DFT results

Ru/Si-terminated CsCl-type RuSi(110) precovered with 7.2 Cl per nm², with SiH2I adsorbed, cell cross-section 0.97 nm^2; rev-vdW-DF2 (remark: the surface itself rearranges; the layer rearranges into a higher form than its reference, and a lower one may exist); closest Si(ads)–Ru(surf) contact 2.42 angstrom; shortest bond between an Si atom of the adsorbate and an Si atom of the surface 2.87 angstrom; closest H(ads)–Ru(surf) contact 1.75 angstrom; r_max(Si–H), adsorbate-internal bonds 1.69 angstrom; Si–I bond length in the adsorbate 2.48 angstrom